Computed values

Crystal & Space group & Case & Method & Dilatation ΔV/V [%] \\
\hline
ZrMoSe3Te & P3m1 & at 1 GPa & r2SCAN+rVV10 & -2.660 \\